orthorhombic AgCu (Cmmm); HSE06 (remark: doubtful: it includes the strain energy of another functional's geometry); ΔHf: 0.08 eV/atom
monoclinic Nb2Te2Se (C2/m); PBEsol; ΔHf: -0.63 eV/atom